Crystal	Space group	Case	Theory	Remark	Huang–Rhys S of the final charge state +3 after a vertical transition at the geometry of charge state +4
β-Ga2O3	C2/m	S on O's site, on the O site with 3 Ga neighbours at a mean 1.91 Å, net spin 0 μB at charge +4 and 1 μB at charge +3, in a metastable form at charge +4	HISS	it has rearranged away from the named sites; the same atoms are lower as another defect; a lower electronic state was found; one charge is never the lowest (negative U); one vibration describes it poorly; from an extrapolated curve; such values missed their lab check	84